Computed values

formula & symmetry & functional & ρ [g/cm^3] & average nearest-neighbour interatomic distance [Å] & lattice parameter a [Å] & cell parameter along the b axis [Å] & c [Å] & average Mn-site bond length (12 nearest neighbors) [Å] \\
\hline
Pd$_5$Mn intermetallic & Cmmm, No. 65 & r2SCAN & 10.89 & 2.747 & 3.892 & 11.79 & 3.903 & 2.754 \\